First-principles data

We ran LDA on polar orthorhombic (Pca21) ZrO2 with V on 12.5% of the cation sites and N on 6.25% of the anion sites (stress-free, one quasi-random Zr28V4O60N4 cell, lowest unconstrained path found for polarization reversal in 32 formula units) (remark: not checked against measurements; the polar phase is strongly distorted; a more distorted form of the stress-free polar phase is lower; its saddle is one of uniform reversal) and found that its activation barrier for ferroelectric switching is 16.8 meV per formula unit.